compound  symmetry  theory  atomic volume [Å^3/atom]
BeHg5Se5Te  Pmm2, #25  GAM  31.1